RuCu3 [R-3m, No. 166] was studied in PET-OMat-S (machine-learned potential), where its lowest optical phonon frequency at Γ (imaginary shown as negative) equals 80.19 cm^-1. Within SevenNet-l3i5 (machine-learned potential), KScHf2O6 [Amm2, No. 38] is found to have a lowest optical phonon frequency at Γ (imaginary shown as negative) of 26.54 cm^-1. Within LDA, a 2D form of GeSe (biaxial strain ε_∥ = +3%) is found to have a lowest optical phonon frequency at Γ (imaginary shown as negative) of 70.97 cm^-1. Within PBE, a 2D form of KBr is found to have a lowest optical phonon frequency at Γ (imaginary shown as negative) of 33.22 cm^-1. CuCoNi2 [F-43m, No. 216] was studied in PET-OMat-S (machine-learned potential), where its lowest optical phonon frequency at Γ (imaginary shown as negative) equals 189.8 cm^-1. L12 YPt3 [Pm-3m, No. 221] was studied in PBEsol, where its lowest optical phonon frequency at Γ (imaginary shown as negative) equals 122.9 cm^-1. Mn4Fe4CO [Pmmm, No. 47] was studied in SevenNet-l3i5 (machine-learned potential) (remark: doubtful: it relaxed to a cell whose proportions differ from the given one's by over 8%), where its lowest optical phonon frequency at Γ (imaginary shown as negative) equals -613.1 cm^-1. Th2BiN2 [I4/mmm, No. 139] (external pressure of 4 GPa) was studied in PET-OMat-S (machine-learned potential), where its lowest optical phonon frequency at Γ (imaginary shown as negative) equals 64.71 cm^-1. K6NbVSe8 [R3, No. 146] was studied in PET-MAD-S 1.6 (machine-learned potential), where its lowest optical phonon frequency at Γ (imaginary shown as negative) equals 19.74 cm^-1. Within PET-OMat-S (machine-learned potential), HfTiNbVN4 [P2/m, No. 10] is found to have a lowest optical phonon frequency at Γ (imaginary shown as negative) of -165.6 cm^-1. Within SevenNet-l3i5 (machine-learned potential), ordered GeS1.75Se0.25 [R3m, No. 160] is found to have a lowest optical phonon frequency at Γ (imaginary shown as negative) of 59.66 cm^-1. Sr2CaTi2O7 [I4mm, No. 107] was studied in rigid-ion Morse (force field), where its lowest optical phonon frequency at Γ (imaginary shown as negative) equals 93.11 cm^-1. Within PET-OMAD-S (machine-learned potential), ordered Hg0.5Cd0.5S0.75Se0.25 [P3m1, No. 156] is found to have a lowest optical phonon frequency at Γ (imaginary shown as negative) of 21.29 cm^-1. Ta2O5 [Pmmn, No. 59] ((001) plane strained biaxially by +2.25%) was studied in PBEsol, where its lowest optical phonon frequency at Γ (imaginary shown as negative) equals -99.71 cm^-1. WNb2SnS8 [C2/m, No. 12] was studied in PET-OMAD-S (machine-learned potential), where its lowest optical phonon frequency at Γ (imaginary shown as negative) equals 41.16 cm^-1. Within SevenNet-0+D3(BJ) (machine-learned potential), In2Sb2Se3Te3 [Cm] is found to have a lowest optical phonon frequency at Γ (imaginary shown as negative) of 20.48 cm^-1. LiBSe2 [R3m, No. 160] was studied in PBEsol, where its lowest optical phonon frequency at Γ (imaginary shown as negative) equals 69.84 cm^-1. Within PET-OMat-S (machine-learned potential), Sr2SbCl [P3m1, No. 156] is found to have a lowest optical phonon frequency at Γ (imaginary shown as negative) of 63.51 cm^-1. Cd5MgS3Se3 [P3m1] was studied in PBEsol, where its lowest optical phonon frequency at Γ (imaginary shown as negative) equals 22.78 cm^-1. Zr3Ge3N8 [R3] was studied in PET-OMat-S (machine-learned potential), where its lowest optical phonon frequency at Γ (imaginary shown as negative) equals 74.94 cm^-1. ordered AgInSe0.5Te1.5 [C2, No. 5] was studied in PET-MAD-S 1.6+D3(BJ) (machine-learned potential), where its lowest optical phonon frequency at Γ (imaginary shown as negative) equals 23.88 cm^-1. Within SevenNet-l3i5+D3(BJ) (machine-learned potential), TiPtS2Se2 [Pm] is found to have a lowest optical phonon frequency at Γ (imaginary shown as negative) of 45.43 cm^-1. A sheet of ZrS2 (+0.75% uniaxial strain along a shortest lattice vector) was studied in LDA, where its lowest optical phonon frequency at Γ (imaginary shown as negative) equals 164.4 cm^-1. Within PET-OMat-S (machine-learned potential), FeNiSbCl [P3m1, No. 156] is found to have a lowest optical phonon frequency at Γ (imaginary shown as negative) of 53.78 cm^-1.